Calculated properties

antipolar o-Hf0.5Zr0.5O2 (Pbca), +2% biaxial strain relative to the polar phase's (001) plane, lowest-energy orientation for this phase, one Hf16Zr16O64 SQS cell / DFT (PBEsol) (remark: not checked against measurements) / shortest pseudocubic lattice parameter 4.927 Å / length of the middle pseudocubic axis 5.135 Å / longest cell edge in the pseudocubic setting 5.347 Å
freestanding (001)-oriented tetragonal HfO2 (P42/nmc) thin film with a thickness of 6 cation layers, planes indexed in a 3.6 Å × 3.6 Å × 5.2 Å cell, no surface passivation, after in-plane cell relaxation, using pre-relaxation areas / PBEsol on r²SCAN+rVV10 geometries (remark: not checked against measurements; the film left that phase as it relaxed, and what it became depends on the search) / slab energy in excess of the bulk crystal divided by the total area of both surfaces 0.890 J/m2 / E_rel (reference: bulk monoclinic P21/c) 370.2 meV per cation / magnitude of the vacuum potential step across the slab 0.00 eV
gas-phase reaction MoO2(Me-amd)2 + H2 → MoO2H(Me-amd) + HMe-amd, Me-amd: N,N'-dimethylacetamidinato / r²SCAN-D4//PBE0-D3(BJ) (remark: not checked against measurements) / enthalpy of activation at 298 K (one step, relative to separated reactants) 95.8 kJ mol⁻¹
Ga-doped ZnO (P63mc, 1.39% of Zn sites substituted, 5.9×10²⁰ cm⁻³), periodic dopants in the neutral charge state, lattice vectors of the r2SCAN-relaxed undoped host, spin-orbit effects omitted / LAK on r²SCAN geometries (remark: the same calculation in HSE06 missed its lab check) / Burstein–Moss shift ΔEBM (undoped host, rigid bands, same electron concentration) 0.923 eV / electron effective mass from the plasma frequency (undoped host, rigid bands, same n) 0.398 m₀ / unscreened plasma energy Ep for an equal density of conduction electrons in the frozen band structure of the undoped crystal 1.43 eV
zb-AlN:Sc with Sc on 25% of cation sites, σ = 0, single SQS configuration, Al36Sc12N48 / HSE06 on r²SCAN+rVV10 geometries (remark: not checked against measurements) / valence band top measured from that of the wurtzite phase, using anion alignment -0.19 eV / conduction band minimum relative to that of the wurtzite phase, anion-aligned -0.81 eV
an adlayer of CH2CHCH2 on Co/Si-terminated CoSi2(110), 1.21 nm² cell / rev-vdW-DF2 / surface work function at 7.4 adsorbates/nm² 3.76 eV / mean atoms-in-molecules (Bader) net charge per adsorbate at 7.4 per square nanometre -0.71 e
PdP3 (Im-3), r2SCAN structure / r²SCAN + Boltzmann transport with a constant mean free path (remark: this method missed its lab check) / Hall carrier concentration nH at 295 K (from the magnitude of the mean RH) 1.45 ×10²² cm⁻³ / Hall mobility at 295 K divided by the mean free path in nm 1.75 cm² V⁻¹ s⁻¹
clean RuAl(110), F atom (bonded to W, and to Ru of the surface) of intact adsorbed WF6, at a coverage of 1.00/nm² / r²SCAN ΔSCF on r²SCAN+rVV10 geometries (remark: not checked against measurements; partly dissociated, with a bond stretched by over 18%; at best metastable, as a reacted form is lower) / chemical shift of the fluorine 1s binding energy relative to fluorine bonded to tungsten in WF6 vapour, corrected by adding the work function of the adsorbate-free surface -4.10 eV / initial-state term of ΔEB(F 1s) relative to F attached to W in WF6 gas, after adding the work function Φ of the adsorbate-free surface -1.16 eV / final-state relaxation contribution to the F 1s chemical shift from fluorine bonded to tungsten in the free WF6 molecule, vacuum-referenced by adding the adsorbate-free surface's work function -2.94 eV
amorphous In-Ga oxide (In:Ga = 2:1), O atom (bonded to 2 In and 2 Ga at 1.86 to 2.44 Å), defect-free, quenched sample 2 / DFT (r2SCAN) (remark: such values missed their lab check; a learned potential made the glass) / ¹⁷O NMR quadrupolar coupling parameter C_Q 2.59 MHz / electric field gradient asymmetry parameter 0.71
cleavage of SiClCH2CHCH2* into CH2CHCH2* and SiCl* on δ-Ni2Si(100) terminated by Ni (axis convention b < a < c) / RPBE//rev-vdW-DF2 (remark: not checked against measurements) / ΔrE for separately adsorbed species -0.17 eV
Ir(MeCp)(cod) adsorbed on Ir(111), cod: 1,5-cyclooctadiene / RPBE//rev-vdW-DF2 (remark: the same calculation in rev-vdW-DF2 missed its lab check) / adsorption energy (negative values indicate binding) 0.44 eV / reaction energy of formation from solid iridium, gaseous CH4 and gaseous H2 17.29 eV
W at the Σ3 (112)[1-10] symmetric tilt grain boundary (coherent twin) in bcc Mo, substituting for Mo, 2.74 solute atoms per nm² / r²SCAN + Landauer transport (remark: this method missed its lab check on pure metals' clean boundaries; the solute hardly binds there; the solute's site lies off the boundary plane; may not be converged) / impurity-induced excess boundary resistance (resistance × area) 0.011 fΩ m² / resistance–area product (RA) 0.671 fΩ m² / mean electron reflectance 44.6 % / Landauer conductance divided by cross-sectional area 0.6646 ×10¹⁵ S/m²